{"compound": "Be4CN4", "space_group": "P-43m", "method": "DFT (r2SCAN)", "net magnetic moment [μB/atom]": 0.00}
{"compound": "nickel ditelluride", "space_group": "Pa3̄", "method": "r2SCAN+rVV10", "formation energy [eV/atom]": -0.18, "lab value": "NiTe2 (P-3m1): formation enthalpy = -21 kcal/mol (298 K)"}
{"compound": "Ti₂CrSn₄", "space_group": "Pbcm", "method": "DFT (r2SCAN)", "formation energy [eV/atom]": -0.16}
{"compound": "Ti₂TaC₃", "space_group": "Pnma", "system": "(203) surface plane", "method": "DFT (r2SCAN)", "work function [eV]": 3.87}
{"compound": "Nb₂Tc", "space_group": "I4/mmm", "system": "(101) surface plane", "method": "DFT (r2SCAN)", "work function [eV]": 3.50}
{"compound": "Mn2Ti7Nb2N9", "space_group": "I4/mmm", "system": "double counting: following, bands: pbesol, kelvin: 600", "method": "PBEsol+DMFT at 600 K", "magnetic ions' share of the states at the poorer edge of the gap by DMFT, taken as 0 if there is no gap or a wide band sets it [%]": 0.00}
{"compound": "Cu3GaO3", "space_group": "P1", "method": "DFT (r2SCAN)", "volume [Å³/atom]": 10.9}
{"compound": "LiNbO3-type zinc tin trioxide", "space_group": "R3c", "method": "hybrid DFT (HSE06)", "volume [Å³/atom]": 11.2}